formula  symmetry  case  functional  ionization potential [eV]
BiGeTe3  P-31m  (0001) surface plane  r²SCAN+rVV10  5.2
Ba2SiS4 (barium orthothiosilicate)  P21/m  (10-1) surface plane  r2SCAN meta-GGA  4.5
Sr2GaRuO6  C2/m  (010) surface plane  r2SCAN meta-GGA  5.2
Mg2O(SO4)  C2/m  (100) surface plane  r2SCAN meta-GGA  6.6
La3VO6  Cmc21  (110) surface plane  r2SCAN meta-GGA  1.9
cristobalite-type phosphoryl nitride  I212121  (100) surface plane  r2SCAN meta-GGA  8.7
olivine-type LiScGeO4  -  (010) surface plane  r2SCAN meta-GGA  6.9
GaAlAsP  I212121  (012) surface plane  r²SCAN+rVV10  5.6
c-boron monophosphide  -  (110) surface plane  r²SCAN+rVV10  5.7
Cu2HgSnTe4  I-42m  (001) surface  r²SCAN+rVV10  4.8
Sr2H3I  P-3m1  (10-11) surface plane  r²SCAN+rVV10  4.4
AgZnInSe3  I-42d  (110) surface  r²SCAN+rVV10  5.8
Na2FeF5  C2/c  (100) surface  r2SCAN meta-GGA  6.7
LaSbO4 (lanthanum orthoantimonate)  C2/c  (010) surface plane  r2SCAN meta-GGA  6.7
Mg2GeO4  Fd-3m  (100) surface  r²SCAN+U+rVV10  7.7
BaPb(BO3)2  R-3  (10-14) surface  r2SCAN meta-GGA  6.0
In2SnTe  I-42d  (110) surface plane  r2SCAN meta-GGA  4.7
NiTiTeO6  P42nm  (110) surface plane  r²SCAN+U  7.5
AuScO2  P63/mmc  (10-10) surface  r2SCAN meta-GGA  5.2
Bi4Te5S  C2/m  (100) surface plane  r²SCAN+rVV10  5.6
WN2 (tungsten dinitride)  P6422  (10-10) surface plane  r2SCAN meta-GGA  6.3
CdBeSe2  P-4m2  (112) surface  r²SCAN+rVV10  5.9
ThNbN3  Cmcm  (010) surface plane  r2SCAN meta-GGA  5.8
Ba4CaCuSi8B4O28  Fmm2  (100) surface plane  r2SCAN meta-GGA  6.6
Mg2HgZnS4  I-42m  (102) surface plane  r2SCAN meta-GGA  6.5
eskolaite (chromium sesquioxide)  -  (01-12) surface plane  r²SCAN+U  5.4
NaGe2N3  Cmc21  (110) surface  r2SCAN meta-GGA  4.8
RbYO2  R-3m  (10-14) surface plane  r²SCAN+rVV10  3.8
Ca3CoMnO6  C2/c  (010) surface plane  r²SCAN+U+rVV10  3.5